compound & case & method & interatomic distance R(Co-O) for the bond cleaved during the reaction [Å] & MBO of the Co–O bond that breaks in the reaction & interatomic distance R(B-Cl) for the bond cleaved during the reaction [Å] & MBO of the B–Cl bond that breaks in the reaction & Co–Cl separation for the bond created by the reaction [Å] & MBO of the Co–Cl bond that forms in the reaction \\
\hline
intermediate of the gas-phase ligand exchange Co(acac)2 + BCl3 → Co(acac)Cl + BCl2OC(CH3)(CHC(CH3)(O)) & quartet, with both the old and the new bonds; acac: acetylacetonate & ωB97X-D3(BJ) & 2.01 & 0.55 & 1.92 & 0.91 & 2.40 & 0.47 \\